Simulation summary

Crystal  Symmetry  Method  Real relative permittivity (n² − k²) at 633 nm  Imaginary part of the dielectric function at 633 nm
strontium nickel silver arsenide Sr₂NiAgAs₂  No. 187  r2SCAN  8.5  6.7
niobium boride Nb₃B₂  No. 127  r2SCAN  3.8  25
intermetallic Ta₂Ni₃Rh₃  No. 47  r2SCAN  19  40
Y2RhPt5  Pbam  r2SCAN  8.5  15